Calculated properties

With HISS, we obtain for the (100) surface plane of Mg₆CuZn (space group I4/mmm) (t_film = 8.8 Å) a computed energy band gap of 0.0 eV.

With HISS, we obtain for the (110) surface plane of Mn₂AlSi (space group P4/mmm) (t_film = 8.1 Å) a computed energy band gap of 0.0 eV.

With DFT (LDA), we obtain for Ag₂CuNTe₄ (space group P-42₁m) a computed energy band gap of 0.0 eV.

With rVV10, we obtain for an ultrathin sheet of tin dichloride (space group C2/m) (thickness 1 layer) a computed energy band gap of 2.3 eV. As measured, bulk SnCl2 (Pnma) has a band gap of 3.9 eV.

Calculations on the (001) surface plane of Ti₂Rh₃ (space group I4/mmm) (t_film = 14.9 Å) with HSE12 yield a computed energy band gap of 0.0 eV.

Calculations on SbInO₃ (space group R3c) with DFT-PBEsol yield a computed energy band gap of 3.0 eV.

Calculations on the (11-20) surface of RhAl3 (space group P63/mmc) (6.4 Å film) with DFT-HSE06 yield a computed energy band gap of 0.0 eV.

Calculations on Ca₂LuSbO₆ (space group R-3) with DFT-HSE06 yield a computed energy band gap of 5.6 eV.

With PBEsol+DMFT, we obtain for YNiAl₃ (space group Pnma) a computed energy band gap of 0.0 eV.

With DFT-PBEsol, we obtain for the (010) surface plane of Pt₅NiGe₃ (space group Amm2) (t_film = 11.5 Å) a computed energy band gap of 0.0 eV.

With r²SCAN+rVV10, we obtain for TaCo₂B₄ (space group Immm) a computed energy band gap of 0.0 eV.

Calculations on a (100) surface slab of Co₂Pd₂Ni₅ (≈10-Å-thick layer, indices in the ordered crystal's lattice basis) with DFT-HSE06 yield a computed energy band gap of 0.0 eV.

Calculations on the (010) surface plane of Cs₂PbSbH (space group P2₁/m) (t_film = 11.6 Å) with HISS (remark: doubtful: the gap is so narrow that the bands may be crossed or inverted) yield a computed energy band gap of 0.1 eV.

Calculations on the (0001) surface of Mg3Ag2Ga4Al2 (space group P-3m1) (12.2 Å film) with DFT-HSE06 yield a computed energy band gap of 0.0 eV.

With r²SCAN+D3(BJ), we obtain for the (010) surface plane of ordered Cd₀.₄Zn₀.₆Se₀.₄Te₀.₆ (space group Cm) (t_film = 8.6 Å) a computed energy band gap of 2.0 eV.

Calculations on LaYZn₂In₂ (space group P-3m1) with AM05 yield a computed energy band gap of 0.0 eV.

With DFT-HSE06, we obtain for Li₁₀CuAgO₈ (space group C2/m) (remark: doubtful: two programs disagree under PBEsol) a computed energy band gap of 2.8 eV.

With DFT-PBEsol, we obtain for the (101) surface plane of rutile molybdenum(IV) oxide (t_film = 10.4 Å) a computed energy band gap of 0.0 eV.

Calculations on the (110) surface plane of pyrite-type magnesium ditelluride (space group Pa-3) (t_film = 5.0 Å) with revTPSS yield a computed energy band gap of 1.2 eV.

Calculations on Y2SnTe4 (space group C2/m) with DFT-HSE06 yield a computed energy band gap of 0.9 eV.

With DFT-r2SCAN, we obtain for the (0001) surface plane of Sc₂Ni₆Si (space group P-3m1) (t_film = 10.6 Å) a computed energy band gap of 0.0 eV.

Calculations on the (11-20) surface of WC-type ZrSe (space group P-6m2) (21.2 Å film) with DFT-PBEsol yield a computed energy band gap of 0.0 eV.

Calculations on the (001) surface plane of AgCu₃ (space group Imma) (t_film = 22.1 Å) with DFT-HSE06 yield a computed energy band gap of 0.0 eV.

Calculations on a (010) surface slab of TaRu (~10 Å thick, outermost Ru replaced by Cu) with DFT-r2SCAN yield a computed energy band gap of 0.0 eV.